DFT results

atomic Cl adsorbed on bare θ-TaN(0001), ending in Ta (coverage of 1.12 nm⁻²) was studied in r²SCAN+rVV10 (remark: the surface is metastable, as it has a lower form), where its net Bader charge on the adsorbate equals -0.70 e, its work function change on adsorption equals -0.27 eV and its magnitude of the adsorbate's Hirshfeld spin moment equals 0.00 μB. Within B2GP-PLYP-D3(BJ)//ωB97X-D3(BJ), the gas-phase dissociation SnHI3 → SnHI2 + I (remark: not checked against measurements) is found to have a bond dissociation energy at 0 K of 2.51 eV. The reaction [C4H9N]H* + RuO4 → [C4H9N]ORuO2(OH)* at a full inhibitor layer of butylamine (bound by BuNH2 → C4H10N* + ½ H2; 6.1 per nm²) on bare Cu(111) (1.48 nm² cell, gas at 10 Pa) was studied in transition-state theory on rev-vdW-DF2//r²SCAN+rVV10 (remark: not checked against measurements; an unconfirmed saddle; with estimated vibrations), where its log10 of the reverse rate constant in s⁻¹ (250 °C) equals -0.4 and its log10 of the reaction probability per collision (250 °C) equals -9.0. the elementary step Si$_3$H$_8$* + * → SiH$_3$SiH$_2$SiH$_2$* + H* on C54-TiSi$_2$(111) with Si termination was studied in harmonic transition-state theory on RPBE//rev-vdW-DF2 (remark: it probably has a faster way to split), where its log10 of the backward rate constant in s⁻¹ (300 °C, per site at unit coverages) equals 9.6 and its log10 of the reaction probability per collision from the gas (300 °C) equals -10.0. Bis(ethylcyclopentadienyl)ruthenium adsorbed on bare (0001) face of ruthenium (1.01 nm² surface unit cell) was studied in rev-vdW-DF2//r²SCAN+rVV10 (remark: this method missed its lab check on desorption; crowded by its periodic images; the adsorbed molecule has a nearly broken bond), where its molecular adsorption energy (negative if bound) equals -2.21 eV. Within scalar-relativistic MP2, the isolated neutral S–Ta diatomic system (lowest electronic state found, head-on collision, vs. center-of-mass energy) (remark: not checked against measurements) is found to have a distance of closest approach (at 1000 eV) of 0.577 Å. A Cl atom (in Cl5Si2; bonded to Si; Cl-Si 2.04 Å; one of 2 alike) of reacted Si2Cl6 (split into Cl5Si2 (on Hf and O) and Cl (on Hf)) on hydroxylated monoclinic HfO$_2$ ($\bar{1}$11) facet with 2.3 terminal OH and 2.3 μ-OH groups per nm² (surface coverage 0.76 nm⁻²) was studied in PBEsol ΔSCF on r²SCAN+rVV10 geometries (remark: not checked against measurements; other products may be lower), where its core-level Cl 2p3/2 binding-energy shift (relative to Cl bonded to Si in gaseous Si2Cl6) equals -1.85 eV. The point defect V$_\text{In}$ in IGZO [P2/m, No. 10] (Ga and Zn ordered in rows, charge -1, spin 1, on the In site with 6 O at a mean 2.19 Å, about C2h symmetry, nucleus: In with 6 O at 2.09 to 2.26 Å, 2.23 Å from the atom with the most spin, mean of 4 alike) was studied in HSE (remark: this charge is never the stable one; the isotropic part lacks core polarization), where its isotropic ¹¹⁵In hyperfine coupling a equals -39.5 MHz and its axial ¹¹⁵In hyperfine coupling b (A∥ = a + 2b) equals -1.08 MHz. Within GGA-PBEsol, an α-In2Se3-type monolayer of Ga2S3 at the transition state of uniform reversal with its dipole opposite to the polar form's (the polar form is taken with its fourfold metal below and sixfold above, in an applied vertical field D/ε0, positive upward, atoms held fixed) (remark: not checked against measurements) is found to have an energy relative to its polar form at -2 V/nm of 138.10 meV per 5-atom cell, an energy relative to its polar form at -1 V/nm of 129.01 meV per 5-atom cell, an energy relative to its polar form at -0.4 V/nm of 123.55 meV per 5-atom cell, an energy relative to its polar form at 0 V/nm of 119.91 meV per 5-atom cell, an energy relative to its polar form at 0.4 V/nm of 116.27 meV per 5-atom cell and an energy relative to its polar form at 1 V/nm of 110.81 meV per 5-atom cell. Within PBEsol (partly with r²SCAN force constants) + T-matrix and Boltzmann transport, the point defect S$_\text{C}$ in 4H-silicon carbide [P6$_3$mc, No. 186] (4H structure at 300 K, h site of the C sublattice, defect charge +2, 1 × 10^20 defects per cm³, scattering by free carriers omitted, single-mode RTA) (remark: the same calculation in r2SCAN missed its lab check on dopants that give free carriers; the defect's scattering is probably a little low) is found to have a phonon frequency (below which 50% of the heat is carried) of 3.7 THz and a phonon mean free path (below which 50% of the heat is carried) of 1000 nm. Within HSE06-D3(BJ)//r²SCAN+rVV10, the reaction O-H* + Hf(NEtMe)4 → O-Hf(NEtMe)3* + HNEtMe (first ligand exchange) on hydroxyl-covered α-Al$_2$O$_3$(0001) surface bearing 15.3 bridging OH groups nm⁻² (surface cell area 1.37 nm²) (remark: r2SCAN+rVV10 missed its lab check on barriers; includes a rearrangement after desorption) is found to have an overall barrier (largest rise from any state to a later one, desorption included) of 0.48 eV. Within r²SCAN+rVV10, vacancy-compensated Ca-doped Pca2₁ ZrO$_2$, Ca on 3.12% of cation sites and vacancies on 1.56% of O sites (0% biaxially strained (001) film, disorder represented by a single Zr$_{31}$CaO$_{63}$ SQS, concerted polarization flip, polar and spacer layers exchanging roles) (remark: this method missed its lab check; real films switch at far lower fields) is found to have an intrinsic coercive field from the path's steepest slope (forward) of 8.0 MV/cm and an intrinsic coercive field from the path's steepest slope (backward) of 7.1 MV/cm.